First-principles data

the transition state of the gas-phase protolysis MoH2Cp2 + CH3CH(CH3)OH → MoH(CH3CH(CH3)O)Cp2 + H2 (singlet path) was studied in ωB97X-D3(BJ), where its breaking Mo–H bond length equals 2.39 Å, its Mayer bond index of the breaking Mo···H bond equals 0.35, its breaking H–O bond length equals 1.32 Å, its Mayer bond index of the breaking H···O bond equals 0.27, its interatomic distance R(Mo-O) of the incipient bond equals 2.66 Å and its Mayer bond order of the incipient Mo···O bond equals 0.31.